AlSc₄As (I422) / r²SCAN / largest local moment: 0.22 μB / saturation magnetization: 0.00 T / modulus of the electron spin polarization P(E_F): 0.0 % / energy advantage of parallel spin alignment over the best alternative arrangement: -7 meV per magnetic atom
WCs₂Br₆ (Fm3̄m) / r²SCAN+rVV10 / largest local moment: 1.29 μB / saturation magnetization: 0.00 T
Fe₂Mn₃GeO₈ (R3m) / r²SCAN+U / largest local moment: 4.11 μB / saturation magnetization: 1.12 T / energy advantage of parallel spin alignment over the best alternative arrangement: -179 meV per magnetic atom
FeRb₃O₃ (C2/m) / r²SCAN / largest local moment: 3.52 μB / saturation magnetization: 0.00 T / energy advantage of parallel spin alignment over the best alternative arrangement: -84 meV per magnetic atom
IrMnLi₃O₅ (C2/m) / r²SCAN / largest local moment: 2.58 μB / saturation magnetization: 0.00 T / energy advantage of parallel spin alignment over the best alternative arrangement: -2 meV per magnetic atom
CuCsCl₃ (P2₁2₁2₁) / r²SCAN+rVV10 (remark: the magnetic order is undecided) / largest local moment: 0.57 μB / saturation magnetization: 0.00 T / energy advantage of parallel spin alignment over the best alternative arrangement: 0.0 meV per magnetic atom; vs measured: CuCsCl3 (hexagonal, P6122): ordered moment 0.58 μB (for Cu, 4.2 K)
MnCs₂F₆ (Fm3̄m) / r²SCAN / largest local moment: 2.44 μB / saturation magnetization: 0.20 T / energy advantage of parallel spin alignment over the best alternative arrangement: 0.0 meV per magnetic atom
Ni₃MgNa₄O₈ (R3̄m) / r²SCAN (remark: the magnetic order is undecided) / largest local moment: 0.64 μB / saturation magnetization: 0.15 T / modulus of the electron spin polarization P(E_F): 100 % / energy advantage of parallel spin alignment over the best alternative arrangement: 2 meV per magnetic atom